HISS run on antiferrodistortive strontium titanium oxide, Rh atom occupying a Ti lattice site, net spin 2 μB at charge +1 and 1 μB at charge 0 (remark: depends on the cell's size; may include a distortion of the host itself; such values missed their lab check) finished: free-to-bound emission linewidth at 0 K (electron capture in charge state +1) = 0.58 eV
DD-r2SCAN run on beta-trisilicon tetranitride in P63/m, pair made of a N monovacancy and a Ti atom occupying a Si lattice site, on the N site with 3 Si neighbours at a mean 1.74 Å, net spin 1 μB at charge -2 and 2 μB at charge -3 (remark: the spin is unsure; such values missed their lab check) finished: emission linewidth at 0 K for hole capture by the -3 charge state = 0.55 eV
DD-r2SCAN run on elemental silicon, pair made of substitutional Se and substitutional S, net spin 0 μB at charge +2 and 1 μB at charge +1 (remark: such values missed their lab check) finished: free-to-bound emission linewidth at 0 K (electron capture in charge state +2) = 0.05 eV, emission linewidth at 0 K for hole capture by the +1 charge state = 0.06 eV
r²SCAN run on monoclinic hafnium dioxide in P21/c, pair made of an O monovacancy and a S atom occupying an O lattice site, on the O site with 3 Hf neighbours at a mean 2.08 Å and the O site with 3 Hf neighbours at a mean 2.08 Å, net spin 0 μB at charge 0 and 1 μB at charge -1, in a metastable form at charge 0 (remark: one charge is never the lowest (negative U); the host also self-traps holes; such values missed their lab check) finished: emission linewidth at 0 K for hole capture by the -1 charge state = 0.45 eV
HISS run on cubic yttrium(III) oxide in Ia-3, Si atom occupying an Y lattice site, on the Y site with 6 O neighbours at a mean 2.28 Å, net spin 1 μB at charge +2 and 0 μB at charge +1 (remark: such values missed their lab check) finished: free-to-bound emission linewidth at 0 K (electron capture in charge state +2) = 0.57 eV
HSE06 run on c-indium sesquioxide, Te atom occupying an O lattice site, net spin 0 μB at charge +2 and 1 μB at charge +1 (remark: one charge is never the lowest (negative U); the host also self-traps holes; such values missed their lab check) finished: emission linewidth at 0 K for hole capture by the +1 charge state = 0.45 eV
HISS run on alpha-aluminium oxide, pair made of an O monovacancy and an Y atom occupying an Al lattice site, net spin 0 μB at charge 0 and 1 μB at charge -1 (remark: such values missed their lab check) finished: emission linewidth at 0 K for hole capture by the -1 charge state = 0.68 eV
HSE06 run on indium(III) phosphide, Ni atom occupying an In lattice site, net spin 3 μB at charge 0 and 2 μB at charge -1 (remark: such values missed their lab check) finished: free-to-bound emission linewidth at 0 K (electron capture in charge state 0) = 0.15 eV
HISS run on rutile stannic oxide in P42/mnm, Rh atom occupying a Sn lattice site, net spin 2 μB at charge +1 and 1 μB at charge 0 (remark: such values missed their lab check) finished: free-to-bound emission linewidth at 0 K (electron capture in charge state +1) = 0.50 eV
HSE06 run on gallium(III) phosphide, Pt atom occupying a Ga lattice site, net spin 1 μB at charge 0 and 0 μB at charge -1 (remark: the spin is unsure; a lower electronic state was found; such values missed their lab check) finished: free-to-bound emission linewidth at 0 K (electron capture in charge state 0) = 0.12 eV, emission linewidth at 0 K for hole capture by the -1 charge state = 0.14 eV
r²SCAN run on baddeleyite (zirconium oxide), C atom occupying an O lattice site, on the O site with 4 Zr neighbours at a mean 2.21 Å, net spin 1 μB at charge -1 and 0 μB at charge -2 (remark: one charge is never the lowest (negative U); such values missed their lab check) finished: free-to-bound emission linewidth at 0 K (electron capture in charge state -1) = 0.50 eV
DD-r2SCAN run on zinc(II) oxide, Co atom occupying a Zn lattice site, net spin 4 μB at charge +1 and 3 μB at charge 0 (remark: such values missed their lab check) finished: free-to-bound emission linewidth at 0 K (electron capture in charge state +1) = 0.57 eV
DD-r2SCAN run on HfSiO4 in I41/amd, Co on Hf's site, net spin 5 μB at charge 0 and 4 μB at charge -1 (remark: such values missed their lab check) finished: free-to-bound emission linewidth at 0 K (electron capture in charge state 0) = 0.62 eV
HISS run on gallium(III) nitride, pair made of H in an interstitial position and a Mn atom occupying a Ga lattice site, net spin 4 μB at charge +1 and 5 μB at charge 0 (remark: such values missed their lab check) finished: free-to-bound emission linewidth at 0 K (electron capture in charge state +1) = 0.51 eV
r²SCAN run on 3C-carborundum in F-43m, Fe atom occupying a Si lattice site, net spin 3 μB at charge +1 and 4 μB at charge 0 (remark: a lower electronic state was found; such values missed their lab check) finished: free-to-bound emission linewidth at 0 K (electron capture in charge state +1) = 0.36 eV
HISS run on HfZrO4 in Pc, vacancy of O next to interstitial H, on the O site with 2 Hf + 1 Zr neighbours at a mean 2.11 Å, net spin 1 μB at charge +2 and 0 μB at charge +1, in a metastable form at charge +1 (remark: one charge is never the lowest (negative U); the pair isn't bound at some charges; such values missed their lab check) finished: free-to-bound emission linewidth at 0 K (electron capture in charge state +2) = 0.46 eV